DFT results

Compound	Space group	Method	Mean atomic volume [Å³ per atom]
La4CoNi3O10	P-1	HSE06	12.8